Calculated properties

Crystal  Symmetry  System  Functional  Remark  Result
a-In–Ga–Zn–O with cation ratio In:Ga:Zn = 1:1:2  -  O atom (bonded to 1 Ga and 3 Zn at 1.93 to 2.03 Å), defect-free, melt-quenched sample 3  DFT-r2SCAN  such values missed their lab check; a learned potential made the glass; the sign means little, as η is near 1  ¹⁷O quadrupolar coupling constant C_Q 0.95 MHz; electric field gradient asymmetry parameter 0.99
gas-phase dissociative ionization e⁻ + Hdmap → CH3CH(CH2)OH + NMe2⁺ + 2 e⁻  -  parent molecule: 1-dimethylamino-2-propanol  ωB97M-V//ωB97X-D3(BJ)  a ground state's spin is unsure; the ion is taken intact, though it has a lower isomer  reaction threshold energy from thermochemistry at 0 K 12.26 eV
a-In–Ga–Zn–O with cation ratio In:Ga:Zn = 2:3:1  -  Zn atom (bonded to 5 O at 1.94 to 2.15 Å), defect-free, melt-quenched sample 1  HSE06 on r2SCAN geometries  such values missed their lab check; a learned potential made the glass  ⁶⁷Zn C_Q -15.3 MHz
amorphous indium zinc oxide with an atomic In:Zn ratio of 1:1  -  In atom (bonded to 5 O at 2.02 to 2.30 Å) (the lower in coupling of 2 such), defect-free, melt-quenched sample 1  HSE06 on r2SCAN geometries  such values missed their lab check, which had only other elements; a learned potential made the glass; the sign means little, as η is near 1  quadrupole coupling constant C_Q of ¹¹⁵In -314 MHz
gas-phase reaction Zn(OMe)2 + H2S → Zn(OMe)(SH) + MeOH  -  -  CCSD(T)//PBE0-D3(BJ)  not checked against measurements  ΔrH(298 K) -58.6 kJ mol⁻¹
Cu interstitial in a-TeO2  -  charge state 0, averaged over the lowest-energy site in each cell  DFT-r2SCAN  a learned potential made the glass  q_Bader(Cu) 0.90 e; total spin moment of the cell 1 Bohr magnetons
monoclinic gallium sesquioxide  -  Ga-site Ni (Ni_Ga), octahedral Ga site, charge -1, 2 unpaired electrons, no free-carrier scattering, 1e20 defects/cm³  HSE06 (partly with r2SCAN force constants) + T-matrix and Boltzmann transport  the same calculation in r2SCAN missed its lab check on dopants that give free carriers; leaves out scattering by the defect's spin or reorientation  average defect scattering rate of 1.5 THz phonons from mass contrast alone 0.011 ns⁻¹; average defect scattering rate of 2 THz phonons from mass contrast alone 0.040 ns⁻¹; average defect scattering rate of 3 THz phonons from mass contrast alone 0.21 ns⁻¹; average defect scattering rate of 4 THz phonons from mass contrast alone 1.9 ns⁻¹; average defect scattering rate of 6 THz phonons from mass contrast alone 3.0 ns⁻¹
gaseous YCp3  -  name: tris(cyclopentadienyl)yttrium  r2SCAN-D4//ωB97X-D3(BJ)  not checked against measurements  first vertical ionization energy 6.78 eV; IE_ad 6.69 eV; E(neutral) − E(anion) with both at the neutral equilibrium geometry 0.28 eV
amorphous SiO2 surface at a coverage of 4.1 OH per nm²  -  Si atom (in C3H9O3Si; bonded to 3 O, and to O of the surface) of the adsorbed product of the step O-H* + SiPh(OMe)3 → O-Si(OMe)3* + C6H6, areal coverage of 0.69 per square nanometer  r2SCAN ΔSCF on r2SCAN+rVV10 geometries  its lab check passed, but had no case like this; one small patch, and a learned potential made the glass; the surface is metastable, as it has a lower form; the product may have lower forms  Si 2p3/2 binding energy (referenced to the vacuum level of the adsorbate-free surface, calibrated to one measured line) 108.26 eV; ΔEB(Si 2p3/2) relative to the substrate line -0.60 eV; Si 2p3/2 initial-state shift vs. the substrate line -0.79 eV; Si 2p3/2 core-level shift from the substrate line (final-state part only) 0.19 eV
NH2/NH-terminated amorphous Si3N4 (4.3 NH2/nm², 4.3 NH/nm²)  -  reaction hexyne → C6H10* (in which the surface's Si-N bond parts; hexyne = 3-hexyne), 1.16 nm² surface unit cell  rev-vdW-DF2//r2SCAN+rVV10  r2SCAN+rVV10 missed its lab check on barriers; its edge-sharing tetrahedra may be unusually reactive; one patch of a glass that a learned potential made; the reference surface relaxed to a lower form; the slab has a lower form; the surface rearranged as it relaxed  energy of the transition state with respect to the separated reactants 1.18 eV
zinc-blende SiGe  F-43m  interstitial C, an ordered alloy, net spin 0 μB at charge 0 and 1 μB at charge -1  DD-r2SCAN  such values missed their lab check  vertical transition energy for radiative electron capture, initial charge state 0 0.25 eV; E_opt (vertical), electron photoionization to the conduction band from charge -1 0.47 eV; vertical PL energy, valence band hole captured by the defect at q = -1 0.63 eV; vertical absorption energy for exciting a valence band electron to the defect at charge 0 0.85 eV
amorphous gallium zinc oxide with an atomic Ga:Zn ratio of 2:1  -  O atom (bonded to 3 Ga and 1 Zn; to 2 Ga and 1 Zn without the defect; 3.29 Å from the defect) at interstitial H (charge -1; as a hydroxyl; nearest metals Ga at 2.4 Å, Zn at 2.4 Å, Ga at 2.7 Å, Ga at 2.9 Å and Ga at 2.9 Å)  DFT-r2SCAN  not checked against measurements; a learned potential made the glass; metals trap two of the electrons, and in HSE06 such forms are almost never as stable as charge +1; includes a lasting rearrangement of the glass; without the cell's charged background, about 0.2 eV higher per unit of positive charge; with the core hole its sign may differ  ΔEB(O 1s, initial state) with respect to the pristine-film O average -0.71 eV; ΔEB(O 1s, initial state) with respect to the same site in the defect-free cell -0.19 eV
polar orthorhombic (Pca21) ZrO2 with Te on 3.12% of the cation sites  -  stress-free, one quasi-random Zr31TeO64 cell, single domain, axis 1 the long one and 3 along the polarization as counted from fluorite  DFT-PBEsol  not checked against measurements  e33 -1.38 C m⁻²; e31 -1.57 C m⁻²; e32 -1.67 C m⁻²; e15 -0.27 C m⁻²; e24 0.74 C m⁻²
amorphous InGaZnO4 of low density (5.24 g/cm³)  -  O atom (of a hydroxyl; neighbours Ga at 1.88 Å (which has 4 O), In at 2.15 Å (5 O); H at 0.966 Å; 0.97 Å from the defect) at interstitial H (charge +1; as a hydroxyl; nearest metals Ga at 2.4 Å, In at 2.6 Å, Zn at 3.2 Å, Zn at 3.4 Å and Ga at 3.8 Å)  r2SCAN with a full core hole  such values missed their lab check; a learned potential made the glass; the structure isn't a minimum in HSE06  oxygen K-edge absorption threshold shift ΔE relative to the same atom in the absence of the defect 1.89 eV; shift of the intensity-weighted mean energy of the O K-edge absorption vs. the same atom with the defect absent 1.09 eV
the reaction Co(Cp)* → Co* + (Cp)* on Co/Si-terminated CoSi2(110)  -  -  harmonic transition-state theory on rev-vdW-DF2  this method missed its lab check on barriers  base-10 logarithm of the forward reaction rate constant in s⁻¹ at 200 °C 10.0; base-10 logarithm of the forward reaction rate constant in s⁻¹ at 300 °C 10.7; base-10 logarithm of the forward reaction rate constant in s⁻¹ at 400 °C 11.2; base-10 logarithm of the per-site reverse rate constant in s⁻¹ at 300 °C and unit coverages 7.7
Mo(110) with half a monolayer of O adsorbed at three-fold hollows in a (2×1) pattern  -  Cl atom (bonded to 3 Mo of the surface) of reacted SiH2Cl2 (split into ClH2Si (on O) and Cl (on Mo)), areal coverage of 0.89 per square nanometer  RPBE ΔSCF on r2SCAN+rVV10 geometries  not checked against measurements; other products may be lower  Cl 2p3/2 binding energy plus the adsorbate-free surface's work function minus the 2p3/2 binding energy of Cl bonded to Si in gaseous SiH2Cl2 -2.36 eV